Sn2Si3Ge5 (Cm) | PBE | density of states N(E) averaged over approximately E_F ± 0.4 eV 0.087 states/eV per atom
sodium lithium tin arsenide NaLiSn4As4 (P2/m) | r²SCAN | density of states N(E) averaged over approximately E_F ± 0.4 eV 0.231 states/eV per atom | max. Γ phonon freq. (computed cell) 217.4 cm⁻¹ | alloy formation enthalpy from the R-3m parent compounds NaSn2As2 and LiSn2As2 4.344 meV/atom